Simulation summary

Q: What does RPBE+D3 give for wurtzite AlSb (#186) (uniaxially strained by -2.25% along [0001])?
A: The lowest optical phonon at the zone centre (negative if imaginary) is 42.92 cm⁻¹.